AgCuAsO4 (space group I-4, No. 82) was studied in PBEsol (remark: without LO-TO splitting), where its maximum zone-center phonon frequency (no LO-TO splitting) equals 738 cm⁻¹. Within rev-vdW-DF2, Ca2Au (space group Cmce, No. 64) (uniaxial strain ε = +1% along [100]) (remark: without LO-TO splitting) is found to have a maximum zone-center phonon frequency (no LO-TO splitting) of 181 cm⁻¹. Within LDA, TiAu2 (space group I4/mmm, No. 139) is found to have a net magnetization of 0.07 μB/atom. Ga5As2Sb3 (space group R3m, No. 160) was studied in r²SCAN+D3(BJ)+SOC, where its DOS near E_F (about ±0.2 eV) equals 0.017 states/eV per atom. SrMgAl4 (space group P6/mmm, No. 191) (uniaxial strain ε = -1% along [11-20]) was studied in rVV10 (remark: doubtful: the k-mesh, or the interpolation on it, may be too coarse), where its atomic volume equals 22.5 Å3/atom. TaRhNi (space group P63/mmc, No. 194) was studied in HISS, where its computed VBM–CBM gap equals 0.00 eV. Pb3ZnSeTe3 (space group Cm, No. 8) was studied in HSE06, where its atomic volume equals 33.3 Å3/atom. Ti2Pt2GeSi (space group R3m, No. 160) was studied in evGW@r²SCAN, where its computed minimum vertical band gap equals 2.020 eV.